First-principles data

[r2SCAN meta-GGA] V2Rh [I4/mmm]: E_form = -0.29 eV atom⁻¹
[DFT-LDA] RbBeP [P63/mmc]: E_form = -0.43 eV atom⁻¹